Computed values

Within MACE-MPA-0 (machine-learned potential), monoclinic As2 Bi6 Sb1 Sn3 in #12 is found to have an elastic Debye temperature of 150.8 K.
Within hybrid DFT (HSE06), orthorhombic Al3 Co3 Li3 Nb1 Ta2 in #44 is found to have an elastic Debye temperature of 533.2 K.
Within MACE-MPA-0 (machine-learned potential), monoclinic Cd1 Nb2 O6 in #12 is found to have an elastic Debye temperature of 388.7 K.
La2Ni in C2/m was studied in DFT-PBEsol, where its elastic Debye temperature equals 163.2 K.
Within DFT-PBEsol, rhombohedral In1 Sc2 Se1 in #166 is found to have an elastic Debye temperature of 317.9 K.
Within SevenNet-0 (machine-learned potential), hexagonal Mg4 Ni3 O8 Zn1 in #187 is found to have an elastic Debye temperature of 435.2 K.
rhombohedral Ag1 Pt1 Ru2 in #160 was studied in DFT-PBEsol, where its elastic Debye temperature equals 368.4 K.
orthorhombic Hf1 N2 Nb1 in #57 was studied in DFT-PBEsol, where its elastic Debye temperature equals 588.9 K.